crystal  symmetry  system  method  cell volume per atom [Å³/atom]
Ge1 Ni1 Pd1 Si1  Pmc2$_{1}$  [100] axis strained uniaxially by +1.2%  DFT (LDA)  13.6